Computed values

r²SCAN run on ZrTaCN [P4/mmm], +1.6% uniaxial strain along [001] finished: cell volume per atom = 12 Å³ per atom
rev-vdW-DF2 run on AlBN2 [R3m] finished: cell volume per atom = 8 Å³ per atom